Computed values

crystal  space group  system  functional  remark  substitution energy [eV]
monoclinic InVO4  C2/m  S substituting for O (site 1 of 5), 1 in 32  r2SCAN+rVV10  -  3.5
NaCrSe2  P-3m1  chromium-site manganese, 1 of 9 replaced  SevenNet-0 (machine-learned potential)  -  0.5
Mg2IrZn2  C2/c  zinc-site gold, 1 of 12 replaced  PET-MAD-S 1.6 (machine-learned potential)  -  -0.4
D022 vanadium trialuminide  -  aluminum-site mercury (site 2 of 2), 1 of 27 replaced  r2SCAN+SOC  -  1.2
L12 TaCo3  Pm-3m  Ga substituting for Ta, 1 in 8  rVV10  -  1.2
Au5CuBi  P4/mmm  copper-site zinc, 1 of 4 replaced  PET-OMat-S (machine-learned potential)  -  -0.5
Mg2NiO4  Imma  nickel-site copper, 1 of 4 replaced  r2SCAN+rVV10  -  1.9
Hf4Zr3N8  C2/m  zirconium-site molybdenum (site 2 of 2), 1 of 6 replaced  r2SCAN+D3(BJ)  doubtful: it includes the strain energy of another functional's geometry  3.6
SrYZn2Ga2  C2/m  strontium-site tantalum, 1 of 4 replaced  SevenNet-0 (machine-learned potential)  -  2.5
Al7PAs6  Cm  arsenic-site silicon (site 6 of 6), 1 of 18 replaced  r2SCAN meta-GGA  -  2.6
CdGa4P4S  Cm  gallium-site mercury (site 2 of 4), 1 of 12 replaced  MACE-MPA-0 (machine-learned potential)  -  1.5
tetragonal silver indium disulfide  -  indium-site arsenic, 1 of 10 replaced  DFT (PBEsol)  -  2.1
CdHg3ZnTe5  R3m  tellurium-site antimony (site 4 of 5), 1 of 20 replaced  DFT (PBEsol)  -  1.3
AuIn2  P31m  gold-site platinum (site 1 of 2), 1 of 9 replaced  HSE06 hybrid DFT  doubtful: it includes the strain energy of another functional's geometry  -1.1
Ag3InAl2Se6  I-4  aluminum-site cadmium (site 3 of 3), 1 of 4 replaced  r2SCAN meta-GGA  -  1.8
PtTe  R-3m  Se substituting for Pt, 1 in 14  rVV10  doubtful  1.1
Mg6InSn  P4/mmm  indium-site lead, 1 of 8 replaced  DFT-LDA  doubtful: it includes the strain energy of another functional's geometry  0.2
D024 TiPd3  P6_3/mmc  titanium-site sodium (site 2 of 2), 1 of 12 replaced  PET-MAD-S 1.6 (machine-learned potential)  -  1.1
LiLa2FeO6  R-3  iron-site iridium, 1 of 4 replaced  r2SCAN meta-GGA  not the ground state  2.2
Mg3HgTe4  P-43m  mercury-site indium, 1 of 4 replaced  SOGGA11  -  0.6
Sc4RuIr3  I4/mmm  scandium-site niobium, 1 of 16 replaced  PET-MAD-S 1.6 (machine-learned potential)  -  0.6
Cd5SeTe4  I-4m2  tellurium-site arsenic (site 2 of 2), 1 of 12 replaced  DFT (PBEsol)  doubtful: it relaxed to a cell whose proportions differ from the given one's by over 8%  1.5
Ca2MgAg4Al3  P-4m2  Ga substituting for Mg, 1 in 4  AM05  doubtful: it includes the strain energy of another functional's geometry  -0.1
platinous sulfide (PtS)  P4_2/m  platinum-site antimony (site 2 of 3), 1 of 16 replaced  r2SCAN meta-GGA  -  1.4